## tetragonal Ba1 Mn2 Sn2 (No. 139), shear strain of +2.25% between the [100] and [001] directions
r²SCAN results
remark: without LO-TO splitting
highest-frequency Γ mode without LO–TO splitting: 189 cm^-1